First-principles data

We ran DFT-PBE on SiGe (space group P63mc) (+4.5% shear strain between [11-20] and [1-100]) and found that its mean nearest-neighbor separation is 2.410 angstrom, its minimum first-shell distance around Ge is 2.409 angstrom and its longest Ge–neighbour distance in the first coordination sphere is 2.463 angstrom.
We ran DFT-PBE on PdNiGeSi (space group Pmn21) (+2.25% shear strain between [100] and [010]) and found that its mean nearest-neighbor separation is 2.387 angstrom, its minimum first-shell distance around Si is 2.352 angstrom and its longest Si–neighbour distance in the first coordination sphere is 2.848 angstrom.
When CdZnMg<sub>2</sub>O<sub>4</sub> (space group #115) (+2% uniaxial strain along [110], other dimensions held) is calculated with DFT-PBEsol, the mean nearest-neighbor separation is 2.018 angstrom, the minimum first-shell distance around O is 1.991 angstrom and the longest O–neighbour distance in the first coordination sphere is 2.201 angstrom.
When a two-dimensional crystal of ScSbSe<sub>2</sub>Te (+0.5% biaxial strain in its plane) is calculated with DFT (LDA), the mean nearest-neighbor separation is 2.767 angstrom, the height difference Δz between the highest and lowest atoms is 6.629 angstrom, the minimum first-shell distance around Sc is 2.780 angstrom and the longest Sc–neighbour distance in the first coordination sphere is 2.797 angstrom.
We ran DFT (LDA) on SnTiSrBaO<sub>6</sub> (space group #47) (+2.4% biaxial strain in the (100) plane, other dimensions held) and found that its mean nearest-neighbor separation is 2.162 angstrom, its minimum first-shell distance around Sr is 2.830 angstrom and its longest Sr–neighbour distance in the first coordination sphere is 2.890 angstrom.
We ran DFT-PBE on NiTaGe<sub>2</sub>Si<sub>2</sub> (space group #22) (on the lattice of VNiGe2Si2) and found that its mean nearest-neighbor separation is 2.633 angstrom and its ⟨d⟩ from the Ta site to its 10 NNs is 2.650 angstrom.
We ran DFT-r2SCAN on Sn<sub>2</sub>Ag<sub>3</sub>Li<sub>3</sub> (space group #160) (+1% uniaxial strain along [1-100], other dimensions held) and found that its mean nearest-neighbor separation is 2.824 angstrom, its minimum first-shell distance around Sn is 2.804 angstrom and its longest Sn–neighbour distance in the first coordination sphere is 3.313 angstrom.
We ran DFT-PBEsol on tetragonal YOCl (space group #129) (on the lattice of PrOCl) and found that its mean nearest-neighbor separation is 2.554 angstrom and its ⟨d⟩ from the Y site to its 4 NNs is 2.261 angstrom.